crystal & space group & case & functional & remark & result \\
\hline
Ca-Mg-Ag-Ga compound CaMgAgGa & F4̄3m & - & DFT-HSE06 & doubtful: it includes the strain energy of another functional's geometry & formation enthalpy -0.3 eV/atom \\
titanium carbide Ti₂C & P3̄m1 & neutral C vacancy (V(C)), 27-atom cell, Ti-rich & DFT-HSE06 & doubtful: it includes the strain energy of another functional's geometry & defect formation enthalpy ΔHf 0.7 eV \\
copper germanide Cu₃Ge & P6₃/mmc & Ag atom occupying a Cu lattice site (Ag(Cu)), 1 in 18 & AM05 & - & density of electronic states g(E) within roughly 0.4 eV on either side of the Fermi level 0.266 states/eV per atom \\
Cs3NaTe4 & Immm & - & HISS+SOC & - & calculated band gap 1.1 eV \\
cadmium indium oxide CdIn₂O₄ & I4₁/amd & Te atom occupying a Cd lattice site (Te(Cd)), 1 in 4 & rev-vdW-DF2 & doubtful: it includes the strain energy of another functional's geometry & energy of substitution 2.6 eV \\
Fe-Co-Ni compound FeCoNi & Pnma & (001) facet, 14.9 Å film & DFT-PBEsol & - & work function φ 4.3 eV \\
Sr2Ga2Ge & C2/m & - & DFT-r2SCAN & - & lattice parameter a 12.09 angstrom; unit cell dimension b 4.240 angstrom; unit-cell edge length c 11.48 angstrom \\
Ba-Ir-Al-In compound BaIrAl₂In₂ & Pmc2₁ & - & r2SCAN+SOC & doubtful: it includes the strain energy of another functional's geometry & mixing energy relative to BaIrIn₄ and BaIrAl₄ in the Pmma structure 75.47 meV/atom \\
calcium hafnium tantalum nitride Ca₃Hf₂TaN₆ & C2/m & - & OFR2 & - & density of electronic states g(E) within roughly 0.4 eV on either side of the Fermi level 0.160 states/eV per atom \\
NbRu6Al5 & Immm & (001) surface, 12.7 Å film & DFT-HSE06 & doubtful: it includes the strain energy of another functional's geometry & surface energy 2.5 J m⁻² \\
Fe-Co compound Fe₂Co & I4/mmm & (110) facet, 4.0 Å film & HSE12s & doubtful: the cells may be in different spin or electronic states, so their differences needn't come from the stated change & net magnetic moment μ 2.9 μB per atom \\
rubidium magnesium chromium bromide RbMgCrBr₆ & P312 & (112̄0) facet, 6.6 Å film & DFT-r2SCAN & - & maximum site-projected spin moment 2.877 Bohr magnetons \\
Sr-Cu compound SrCu & P6₃/mmc & Pd atom occupying a Cu lattice site (Pd(Cu)) (site 2 of 2), 1 in 16 & PET-MAD-S 1.6 (machine-learned potential) & - & energy of substitution -1.1 eV \\
yttrium manganese nickel oxide Y₂MnNiO₆ & C2/m & neutral H interstitial (Hᵢ), 40-atom cell & DFT-PBEsol & - & total spin moment ms of the cell 21 Bohr magnetons; maximum site-projected spin moment 2.641 Bohr magnetons \\
Pt-Ni-Zn compound PtNiZn₃ & C2/c & (001) facet, 8.6 Å film & MACE-MPA-0 (machine-learned potential) & - & surface energy 1.0 J m⁻² \\
ruthenium niobium oxide RuNbO₄ & I4₁md & (110) facet, 9.6 Å film & HISS & - & net magnetic moment μ 0.2 μB per atom \\